{"compound": "Ba3CaCu", "space_group": "Pm-3m", "method": "r²SCAN", "reflection dip wavelength λ_dip [nm]": 440, "minimum reflectance of the dip [%]": 35}
{"compound": "DySCl", "space_group": "#14", "method": "r²SCAN", "⟨V_Bader⟩(Dy) [Å3]": 15.6, "⟨V_Bader⟩(S) [Å3]": 28.7, "⟨V_Bader⟩(Cl) [Å3]": 29.2}